At the GLLB-SC level, GeSiN2O (Cm) (-1% biaxial strain in the (001) plane) (remark: doubtful) shows a harmonic mean of the directional hole effective masses of 4.298 m₀.
At the DFT-r2SCAN level, PbGeC2 (P-4m2, tetragonal) shows a harmonic mean of the directional hole effective masses of 0.132 m₀.
At the DFT-PBE level, Mg4ZrN4 (P-43m, cubic) ((001) biaxial strain, ε = +1.5%) shows a harmonic mean of the directional hole effective masses of 1.253 m₀, a ΔE vs. the undeformed cell of 4.538 meV per atom and a mean biaxial stress (tension positive) of 3.652 GPa.
At the DFT (LDA) level, AuBr (P42/ncm, tetragonal) ((001) biaxial strain, ε = -2.4%) (remark: doubtful) shows a harmonic mean of the directional hole effective masses of 0.550 m₀.
According to DFT (LDA), TiHfO4 (Cmmm, orthorhombic) ((001) biaxial strain, ε = -1.6%) has a harmonic mean of the directional hole effective masses of 1.807 m₀, a ΔE vs. the undeformed cell of 7.800 meV per atom and a mean biaxial stress (tension positive) of -6.802 GPa.
According to rVV10, KO3Br (R3m, rhombohedral) (+3% shear deformation between [0001] and [11-20]) has a harmonic mean of the directional hole effective masses of 1.394 m₀.
At the DFT-PBE level, Hf3TiS8 (I-42m, tetragonal) shows a harmonic mean of the directional hole effective masses of 0.546 m₀.
At the PBE+D3(BJ) level, SnPtS4 (P2/m, monoclinic) shows a harmonic mean of the directional hole effective masses of 0.485 m₀.
According to DFT-PBE, VTaO4 (Cmc21) (remark: doubtful) has a harmonic mean of the directional hole effective masses of 6.195 m₀.
At the DFT (LDA) level, zinc-blende AlAs (F-43m) shows a harmonic mean of the directional hole effective masses of 0.235 m₀.
At the DFT (LDA) level, GaAlAs2 (Cm, monoclinic) (under uniaxial strain of -1.6% in the [100] direction) shows a harmonic mean of the directional hole effective masses of 0.145 m₀.
According to DFT-PBE, WMoO6 (Cmm2, orthorhombic) (under uniaxial strain of +1% in the [100] direction) (remark: doubtful) has a harmonic mean of the directional hole effective masses of 1.842 m₀.
At the r2SCAN+D3(BJ) level, In4TeSeS2 (P3m1, trigonal) shows a harmonic mean of the directional hole effective masses of 0.342 m₀.
According to DFT-r2SCAN, B-Nb2O5 (under uniaxial strain of -1.6% in the [010] direction) has a harmonic mean of the directional hole effective masses of 3.322 m₀.
According to DFT-PBEsol, B2Al3P4As (R3m, rhombohedral) (remark: doubtful: the gap is so narrow that the bands may be inverted) has a harmonic mean of the directional hole effective masses of 0.352 m₀.
At the DFT-PBE level, MgZn2S2Se (P3m1, trigonal) shows a harmonic mean of the directional hole effective masses of 0.369 m₀, a Hill-averaged shear modulus G_H of 25.75 GPa, a Young's modulus (Voigt–Reuss–Hill average) of 67.63 GPa, a C11 of 102.1 GPa and a C12 of 42.73 GPa.
According to DFT-PBEsol, NaYbSe2 (R-3m, rhombohedral) (remark: 4f levels left out) has a harmonic mean of the directional hole effective masses of 0.371 m₀.
According to rSCAN, InGaAl2O6 (R3, rhombohedral) (under 2.5 GPa pressure) (remark: doubtful) has a harmonic mean of the directional hole effective masses of 1.825 m₀.
At the DFT-PBEsol level, YIn4N5 (I4/m, tetragonal) ((001) plane strained biaxially by +1.5%, remaining dimensions unchanged) shows a harmonic mean of the directional hole effective masses of 0.553 m₀, a ΔE vs. the undeformed cell of 6.831 meV per atom and a mean biaxial stress (tension positive) of 5.664 GPa.
According to DFT-r2SCAN, MgSnSiO5 (Amm2, orthorhombic) (remark: doubtful) has a harmonic mean of the directional hole effective masses of 2.704 m₀.
At the DFT-PBE level, HfTiPt2S8 (C2/m, monoclinic) (remark: doubtful: the gap is so narrow that the bands may be inverted) shows a harmonic mean of the directional hole effective masses of 0.498 m₀.
According to r2SCAN+D3(BJ), Mg2GeSnO6 (Cc, monoclinic) ((100) biaxial strain, ε = +0.5%) has a harmonic mean of the directional hole effective masses of 4.737 m₀.
According to DFT-r2SCAN, Ba2Bi2O5 (P21/c, monoclinic) ((001) biaxial strain, ε = +1.2%) has a harmonic mean of the directional hole effective masses of 1.519 m₀, a ΔE vs. the undeformed cell of 1.660 meV per atom and a mean biaxial stress (tension positive) of 1.350 GPa.
According to DFT-PBE, a two-dimensional structure of Hf3TiSe8 (+0.5% in-plane uniaxial strain perpendicular to the shortest lattice vector) (remark: doubtful: the gap is so narrow that the bands may be inverted) has a harmonic mean of the directional hole effective masses of 0.150 m₀.